DFT results

ordered Sn₀.₂₅Si₀.₇₅ [Fmm2, no. 42] | LDA | volume: 24 Å³/atom